Calculated properties

| formula | symmetry | case | functional | remark | E_surf [J/m²] |
|---|---|---|---|---|---|
| Cu3Ge | Pm-3m | (311) surface, 6.6 Å film | LDA | doubtful: it includes the strain energy of another functional's geometry | 1.45 |
| Ag₂W₅ | C2/m, monoclinic | (110) face, 8.7 Å film | HSE06 | doubtful: it includes the strain energy of another functional's geometry | 2.90 |
| La₃NTeSe | P2₁/m, monoclinic | (110) face, 11.4 Å film | HSE03 | doubtful: it includes the strain energy of another functional's geometry | 0.66 |
| Ta₂Y₂C₃ | C2/m, monoclinic | (001) face, 10.9 Å film | PBEsol | - | 1.99 |
| AlB2-type ZrB2 | P6/mmm | (10-11) surface, 12.9 Å film | SevenNet-0 (machine-learned potential) | - | 2.24 |
| ordered InP₀.₄As₀.₆ | C2, monoclinic | (100) face, 14.2 Å film | PET-MAD-S 1.6 (machine-learned potential) | - | 0.95 |
| CuAuBa₂As₂ | P6̄m2, hexagonal | (112̄0) face, 8.8 Å film | PBEsol | - | 0.73 |
| Zn₃Ni₂Pd₂ | R3̄m, rhombohedral | (101̄1) face, 7.0 Å film | r2SCAN+rVV10 | - | 1.98 |
| IrAsTe | P2₁/c, monoclinic | (001) face, 15.5 Å film | LAK | doubtful: it includes the strain energy of another functional's geometry | 0.79 |
| CoIr₄ | I4/m, tetragonal | (110) face, 12.6 Å film | PBEsol | - | 3.51 |
| TiBaS₄ | C2/c, monoclinic | (001) face, 11.1 Å film | HSE06 | doubtful: it includes the strain energy of another functional's geometry | 0.24 |
| AlIn₂PAs₂ | P3̄m1, trigonal | (101̄0) face, 10.0 Å film | HSE06 | doubtful: it includes the strain energy of another functional's geometry | 0.48 |
| Zn₅NbHf₄ | P4/mmm, tetragonal | (101) face, 6.5 Å film | optB88-vdW | doubtful: it includes the strain energy of another functional's geometry | 1.90 |
| In₂IrBa | R3m, rhombohedral | (112̄0) face, 7.0 Å film | LDA | doubtful: it includes the strain energy of another functional's geometry | 0.93 |
| Ag2In2Sn | P4/mbm | (101) surface, 7.6 Å film | r2SCAN | - | 0.41 |
| AgK₄Cl₅ | I4, tetragonal | (100) face, 19.1 Å film | r2SCAN | - | 0.20 |